[r2SCAN] K2Na2Mg3H10 in I4/mmm: ε_∞ (r2SCAN) = 3.20